Computed values

mono-H-terminated Si(100)-(2×1) (one H bonded to each dimer atom), etch step F2(g) → 2 F (together on a further Si), with the surface's Si-Si and Si-H parted (the first reaction of F2 near the Si-Si dimer bond of (*Si)2(*SiH)SiF), surface unit cell of 1.18 nm² by rev-vdW-DF2//r2SCAN+rVV10 (remark: r2SCAN+rVV10 missed its lab check on barriers; another bond may react more easily; other bonds change too; the saddle may be that of another motion) => reverse barrier 7.01 eV